Simulation summary

Calculations on a neutral missing gallium atom (site 3 of 3) in Mg₆InGa₅ (space group C2/m, No. 12) (vs. pure elements, 24 atoms/cell) with TM (remark: doubtful: it includes the strain energy of another functional's geometry) yield a formation energy of 1.09 eV.

With HISS, we obtain for the (100) face of SrAgCu (space group I4̄m2, No. 119) (8.5 Å thick film) a calculated band gap of 0.00 eV.

Calculations on Sc₃Pd₁₂In (space group P4/mmm, No. 123) with MACE-MPA-0 (machine-learned potential) yield a shear modulus (Hill average) of 53.26 GPa, a Young's modulus (Hill average) of 140.9 GPa, an elastic constant C11 of 181.3 GPa, an elastic constant C12 of 108.3 GPa, an elastic constant C13 of 107.3 GPa and an elastic constant C33 of 181.9 GPa.

With r2SCAN+D4, we obtain for the (110) face of MgAu₂Bi (space group P4/mmm, No. 123) (7.3 Å thick film) a density of states within about 0.2 eV of the Fermi level of 0.365 states/eV per atom.

Calculations on In2Sb2SeS (space group Pm) with r2SCAN+D3(BJ) yield a volume of 31.9 Å³/atom.

Calculations on a neutral missing palladium atom (site 2 of 3) in CaPd₆Cu₆ (space group C2/m, No. 12) (vs. pure elements, 26 atoms/cell) with LDA (remark: doubtful: it includes the strain energy of another functional's geometry) yield a formation energy of 1.97 eV.

With r²SCAN, we obtain for a substitutional zinc impurity at the magnesium site in BaCaMg (space group I4mm, No. 107) (1/9 substitution) a density of states within about 0.4 eV of the Fermi level of 1.015 states/eV per atom.

Calculations on a substitutional bromine impurity at the chlorine site (site 3 of 3) in Pb₂PdCl₆ (space group P2₁/c, No. 14) (4.17% Br substitution) with rev-vdW-DF2 yield a calculated widest gap near the Fermi level of 1.389 eV and a calculated gap between filled and empty levels of 1.389 eV.

With r²SCAN, we obtain for a substitutional fluorine impurity at the oxygen site (next to 2 Ir) in Y₂Ir₂O₇ (space group Fd3̄m, No. 227) (1/28 substitution) a substitution energy of -0.61 eV.

With r²SCAN, we obtain for Au₄Li₂Pd (space group Immm, No. 71) a density of states within about 0.4 eV of the Fermi level of 0.285 states/eV per atom, a shear modulus (Hill average) of 31.61 GPa, a Young's modulus (Hill average) of 86.35 GPa, an energy of mixing from Au4Li3 and Au4Pd3 in the Immm structure of -21.84 meV/atom, a Poisson's ratio (Hill average) of 0.366 and a longitudinal speed of sound in a polycrystal of 3.329 km/s.

Calculations on a substitutional hafnium impurity at the titanium site in tistarite (Ti₂O₃) (1/16 substitution) with r²SCAN yield a lattice constant a of 5.118 Å, a lattice constant c of 13.84 Å, a mean distance from the doped site to its 6 nearest neighbours of 2.088 Å and a change in volume per atom of 1.478 %.

With GGA-PBEsol, we obtain for U₂CrN₃ (space group Immm, No. 71) a density of states within about 0.2 eV of the Fermi level of 1.249 states/eV per atom, a spin polarisation near the Fermi level of 28.47 % and a largest spin moment on one atom of 0.755 μB.